Simulation summary

Within DFT-r2SCAN, hexagonal SnAlCu₁₀ (space group P6̄2m) is found to have an energy of formation of -0.04 eV per atom. Within OFR2, orthorhombic GeSi₂ (space group Cmcm) (remark: doubtful: it includes the strain energy of another functional's geometry) is found to have an energy of formation of 0.51 eV per atom. orthorhombic Bi₅As₄Te (space group Immm) was studied in vdW-DF (remark: doubtful: it includes the strain energy of another functional's geometry), where its energy of formation equals 0.09 eV per atom. cubic Pd₅Sr (space group F4̄3m) was studied in RPA@r2SCAN (remark: doubtful: it includes the strain energy of another functional's geometry), where its energy of formation equals -0.25 eV per atom. rhombohedral Al₃Ga₅As₈ (space group R3m) (R3m order with 12% unlike pairs) was studied in WC (remark: doubtful: it includes the strain energy of another functional's geometry), where its energy of formation equals -0.38 eV per atom. orthorhombic Zn₃MnTe₂Se₂ (space group Cmm2) was studied in DFT (LDA) (remark: not the ground state; doubtful: it includes the strain energy of another functional's geometry), where its energy of formation equals -0.38 eV per atom. rhombohedral Zn₃HgCdTe₅ (space group R3m) was studied in DFT-HSE06 (remark: doubtful: it includes the strain energy of another functional's geometry), where its energy of formation equals -0.52 eV per atom. rhombohedral AgGa₅SeS₇ (space group R3m) was studied in DFT-PBEsol, where its energy of formation equals -0.55 eV per atom.